compound & symmetry & system & method & remark & result \\
\hline
monoclinic As$_{2}$PSr & C2/m & - & HSE06 & - & theoretical least direct gap 0.07 eV; theoretical band gap with spin-orbit coupling 0.07 eV \\
orthorhombic CaMoO$_{3}$ & - & - & r²SCAN+U & - & bulk modulus 178 GPa \\
ilmenite-type MgGeO3 & R-3 & - & r2SCAN & - & lattice thermal conductivity in its best direction at 300 K by the Boltzmann equation in r2SCAN 18.22 W/(m K) \\
trigonal Ge$_{2}$Sr & - & - & r2SCAN & - & resistivity at 300 K of a square wire 8 nm wide in r2SCAN, with any correction for spin-orbit coupling 143.4 μΩ cm; Drude lifetime of the electrons at 300 K in r2SCAN, with any correction for spin-orbit coupling 35.0 fs; phonon-limited resistivity at 77 K by Ziman's formula in r2SCAN, with any correction for spin-orbit coupling 9.45 μΩ cm; plasma energy in r2SCAN, with any correction for spin-orbit coupling 1.58 eV; rise of the phonon-limited resistivity with temperature at 300 K in r2SCAN, with any correction for spin-orbit coupling 0.358 % per K; ratio of the highest to the lowest resistivity by direction in r2SCAN, with any correction for spin-orbit coupling 2.73 \\
tetragonal bismuth scandium oxide BiScO$_{4}$ & I4$_{1}$md & - & r²SCANh & - & theoretical band gap 1.28 eV \\
orthorhombic calcium zirconium oxide CaZr$_{3}$O & Cmcm & - & r2SCAN & - & bulk modulus 73 GPa \\
rhombohedral intermetallic Li$_{3}$Cu$_{2}$Al$_{3}$ & R3m & - & r2SCAN & - & net magnetic moment 0.00 μB per atom \\
tetradymite Bi$_{2}$STe$_{2}$ & - & temperature: 600, bands: hse06, doping: 20 & Boltzmann transport at a constant relaxation time (r²SCAN's bands fitted to HSE06's, with spin-orbit coupling) & - & Seebeck coefficient with 10²⁰ holes per cm³ at 600 K from the bands alone 189 μV/K; conductivity mass with 10²⁰ holes per cm³ at 600 K 0.47 mₑ; complexity factor with 10²⁰ holes per cm³ at 600 K 2.9; peak power factor with holes at 600 K for 10 fs 26.6 μW/(cm K²); peak power factor with holes at 600 K for 10 fs along the best axis 30.5 μW/(cm K²); ratio of the best axis's peak power factor with holes at 600 K to the worst axis's at that doping 1.6 \\
tetragonal spinel Mn$_{2}$O$_{4}$Ti & - & - & r²SCAN+U, with HSE06's ε∞ & - & highest vibration at Γ, with the longitudinal shift 704 cm⁻¹; largest principal refractive index 2.14 \\
cubic cadmium beryllium sulfide Cd$_{3}$BeS$_{4}$ & P$\bar{4}$3m & carriers: holes & PBEsol, with HSE06's band energies & - & hole mobility from full matrix elements, along the best axis 12 cm²/(V s); weighted hole mobility, the mobility times the density-of-states mass to the power 3/2 100 cm²/(V s); momentum relaxation time of holes 11 fs; size of the Seebeck coefficient with 10¹⁸ holes per cm³, by that model 660 μV/K; acoustic phonons' share of the holes' resistance, to the nearest 5% 10 %; holes' density-of-states mass on HSE06's bands 4.17 mₑ \\
orthorhombic sodium niobium oxide Na$_{3}$NbO$_{4}$ & Pmn2$_{1}$ & - & r²SCAN+U & - & bulk modulus 45 GPa \\
Rh2In5 & C2/m & (11-2) surface & r²SCAN+rVV10 & - & surface energy 1.07 J/m² \\
tetragonal intermetallic FePd$_{8}$ & I4/mmm & (411) face & r2SCAN & - & surface energy 1.73 J/m² \\
Cu2CoO4 & Fd-3m & - & r²SCAN+U & without scattering by electrons or spins & lattice thermal conductivity along a at 300 K by the Boltzmann equation in r2SCAN+U 40.13 W/(m K); lattice thermal conductivity along b at 300 K by the Boltzmann equation in r2SCAN+U 40.13 W/(m K); lattice thermal conductivity along c at 300 K by the Boltzmann equation in r2SCAN+U 40.13 W/(m K); lattice thermal conductivity in its best direction at 300 K by the Boltzmann equation in r2SCAN+U 40.13 W/(m K); mean lattice thermal conductivity with one isotope of each element at 300 K by the Boltzmann equation in r2SCAN+U 40.56 W/(m K) \\
trigonal Bi$_{2}$SbTe$_{3}$ & P$\bar{3}$m1 & - & HSE06 & - & theoretical band gap 0.00 eV \\
cubic terbium magnesium sulfide Tb$_{2}$MgS$_{4}$ & Fd$\bar{3}$m & - & r2SCAN & 4f moments left out & net magnetic moment 0.00 μB per atom \\